Simulation summary

Within RPBE, O diffusion along the Σ13 (431)[-111] symmetric tilt grain boundary in bcc Mo (remark: the same calculation in r2SCAN missed its lab check; the saddle lies below the minimum in this method, so it's no true barrier) is found to have an activation energy in the easiest direction minus the bulk value of 0.82 eV and a Q_gb − Q_v + E_seg (minimum over directions, E_seg < 0 for segregation) of -1.34 eV. Cr grain boundary diffusion along the Σ9 (221)[1-10] symmetric tilt boundary in fcc Au was studied in RPBE (remark: the same calculation in r2SCAN missed its lab check; may depend on the cell's width), where its activation energy in the easiest direction minus the bulk value equals -0.25 eV and its Q_gb − Q_v + E_seg (minimum over directions, E_seg < 0 for segregation) equals -0.25 eV. Within r2SCAN, Mo self-diffusion along the coincidence interface of Mo(110) with N-terminated WC-type TaN(0001) (lattices matched 15:14 by surface cells, in-plane rotation 0.4°, TaN lattice strained to fit by 1.4% and -0.7%) (remark: this method missed its lab check; an idealized interface; may depend on the cell's width) is found to have an activation energy in the easiest direction minus the bulk value of -1.00 eV.